We ran DFT-PBEsol on MgLaCu$_2$Ge$_2$ [P$\bar{3}$m1] and found that its bulk elastic modulus is 92 GPa. When Pt5SiAs [P4/mmm] is calculated with MACE-MPA-0 (machine-learned potential) (remark: doubtful: the cell is unstable against strain in DFT), the bulk elastic modulus is 219 GPa. We ran PET-MAD-S 1.6+D3(BJ) (machine-learned potential) on TaRuBi [F$\bar{4}$3m] and found that its bulk elastic modulus is 190 GPa. When Ag$_2$CuAl$_6$ [P$\bar{3}$m1] is calculated with PET-OMAD-S (machine-learned potential), the bulk elastic modulus is 88 GPa. We ran DFT-HSE06 on Ca$_3$In$_2$Al [Cmmm] and found that its bulk elastic modulus is 37 GPa. We ran DFT-PBEsol on Y3Pt2NiGa3 [P-62m] and found that its bulk elastic modulus is 115 GPa. We ran DFT-PBEsol on Pt2NiAl3 [R3m] and found that its bulk elastic modulus is 146 GPa. When KAu$_3$S$_2$ [P$\bar{3}$m1] is calculated with SevenNet-0 (machine-learned potential), the bulk elastic modulus is 11 GPa. When CsGaC$_2$S$_6$ [R$\bar{3}$] is calculated with DFT-PBEsol, the bulk elastic modulus is 26 GPa. When tetragonal Cu$_2$CdGeSe$_4$ is calculated with DFT-r2SCAN, the bulk elastic modulus is 64 GPa. We ran PET-OMAD-S (machine-learned potential) on In$_2$Ga$_2$Sb$_3$As [P4mm] and found that its bulk elastic modulus is 45 GPa. We ran PET-MAD-S 1.6 (machine-learned potential) on MgAgGaSe$_3$ [Cm] and found that its bulk elastic modulus is 50 GPa. We ran PET-OMat-S (machine-learned potential) on ScGa$_2$N$_3$ [Imm2] and found that its bulk elastic modulus is 151 GPa. We ran PET-OMAD-S (machine-learned potential) on MgCuZn$_2$ [P4/mmm] and found that its bulk elastic modulus is 79 GPa. We ran BLYP+D3(BJ) on CaBi2O6 [P-31m] (remark: doubtful: it relaxed to a cell whose proportions differ from the given one's by over 8%) and found that its bulk elastic modulus is 82 GPa. We ran MACE-MPA-0 (machine-learned potential) on BaNbCuAs$_2$ [I$\bar{4}$m2] and found that its bulk elastic modulus is 72 GPa. When Mg$_3$ZnSTe$_3$ [R3m] is calculated with PET-OMAD-S (machine-learned potential), the bulk elastic modulus is 42 GPa. When CoNi$_2$Cu [P4/mmm] is calculated with DFT-PBEsol, the bulk elastic modulus is 215 GPa. We ran DFT-PBEsol on NiAuBi3 [P21/m] and found that its bulk elastic modulus is 61 GPa. We ran rVV10 on LuH$_2$Cl [R$\bar{3}$m] and found that its bulk elastic modulus is 45 GPa. We ran DFT-PBEsol on Nb$_3$VNi$_8$ [Immm] (remark: doubtful: it relaxed to a cell whose proportions differ from the given one's by over 8%) and found that its bulk elastic modulus is 224 GPa. We ran DFT-PBEsol on Al$_2$AsSb [P3m1] and found that its bulk elastic modulus is 61 GPa. When cubic GaSb (at 2 GPa) is calculated with PET-OMAD-S (machine-learned potential), the bulk elastic modulus is 57 GPa. Experimentally, GaSb (zincblende, F-43m) at ambient pressure has a bulk modulus of 56.3 GPa. When Hg$_4$S$_3$Se [P3m1] is calculated with DFT-PBEsol, the bulk elastic modulus is 57 GPa.